First-principles data

- reactant complex of the gas-phase abstraction Ru(chd)(CO)3 + Br → Ru(cyclo[CH2CHCHCHCHCH])(CO)3 + HBr, doublet; chd: 1,3-cyclohexadiene: PBE0-D3(BJ)//ωB97X-D3(BJ) (ωB97X-V for some structures) (remark: not checked against measurements) H − H(separated reactants) at 298 K -94.4 kJ/mol
- H_i defect in amorphous In-Mg oxide, cation ratio In:Mg = 5:1: HSE06 (relaxed in HSE06) (remark: a learned potential made the glass; not checked against measurements; the RPA puts such levels lower in energy; some of its traps are shallow in r2SCAN, and may ionise in a larger cell) inter-sample standard deviation of the +1/-1 thermodynamic charge transition level, between the lowest-energy sites of each charge state 0.14 eV
- Mo [Im-3m], ordered alloy with Sc on 1 of 16 Mo sites, neutral Mo15Sc cell of symmetry Pm-3m, in tension along [100], other stresses relaxed: r²SCAN volume change at 13.9% tensile strain 5.8 %, volume change at 15% tensile strain 6.0 %, volume change at 16.2% tensile strain 6.2 %, volume change at 17.5% tensile strain 6.4 %
- amorphous In-Ga-Zn-O (In:Ga:Zn = 1:3:6), H atom (neighbours Zn at 1.58 Å (which has 3 O), In at 2.23 Å (5 O); nearest O at 2.47 and 2.54 Å) at interstitial H (charge -1; as H on metal; nearest metals Zn at 1.6 Å, In at 2.2 Å, Zn at 2.6 Å, Ga at 2.7 Å and Ga at 3.1 Å): r²SCAN (remark: such values missed their lab check, which had only other elements; a learned potential made the glass; usually not the lowest form at this charge; includes a lasting rearrangement of the glass) nuclear quadrupole coupling constant C_Q of ²H 0.076 MHz, quadrupolar asymmetry parameter η$_{Q}$ 0.09